Calculated properties

Crystal  Symmetry  Case  Theory  Remark  Migration energy Em within the (010) plane excluding ZPE [eV]  Activation energy for migration in the (010) plane including r2SCAN zero-point energy [eV]
TiSi2  Cmcm  migration of the chlorine interstitial, via a kick-out step in which Cl replaces a lattice Si atom  RPBE on rescaled r2SCAN geometries  not checked against measurements; one hop wasn't confirmed by a DFT saddle, so a barrier may be higher; reaching this path from the most stable site may cost more  0.83  0.79